crystal; system; theory; remark; result
SiO2(0001) (α-quartz, 9.7 geminal SiOH/nm²); etch step (*O)2SiF(OH) + HF(g) + NH3(g) → (*O)2SiF2 + H2O(g) + NH3(g) (HF replacing OH, with NH3 as the proton's relay), supercell cross-section 1.44 nm²; r²SCAN+rVV10; -; "E_HOMO (slab, before reaction, vs. vacuum) -8.19 eV; lowest unoccupied orbital energy of the initial slab on the absolute vacuum scale -1.93 eV; slab HOMO energy vs. vacuum after reaction, with any gas-phase product removed -8.17 eV; vacuum-aligned lowest unoccupied level of the product slab, free of gaseous products -1.95 eV"
Si(111) surface with each topmost Si atom bonded to one H atom; etch step (*Si)SiF3 + HCl(g) → *SiH + SiClF3(g) (HCl breaking the last Si-Si back bond), supercell cross-section 1.15 nm²; r²SCAN+rVV10; its k-points omit Γ, so the gap may be too wide; "E_HOMO (slab, before reaction, vs. vacuum) -5.49 eV; lowest unoccupied orbital energy of the initial slab on the absolute vacuum scale -4.06 eV; slab HOMO energy vs. vacuum after reaction, with any gas-phase product removed -5.05 eV"
amorphous Si3N4 film surface with NH2 and NH site densities of 4.3 and 4.3 nm⁻², respectively; full inhibitor layer of benzenethiol (bound by PhSH + NH2* → C6H5S* + NH3), 1.16 nm² supercell, coverage of 3.4 molecules/nm²; r²SCAN+rVV10; "one patch of a glass that a learned potential made; the slab has a lower form; this layer may not form"; "HOMO level of the slab relative to vacuum -5.20 eV; conduction band minimum of the slab relative to vacuum -1.67 eV"
hydroxylated m-HfO2(001) (7.6 bridging OH/nm²) after adsorption of 7.6 HF/nm²; 1.05 nm^2 surface supercell; r²SCAN+rVV10; a rebuilt layer, which a real surface needn't reach; "slab VBM vs. vacuum -6.79 eV; conduction band minimum of the slab relative to vacuum -2.04 eV"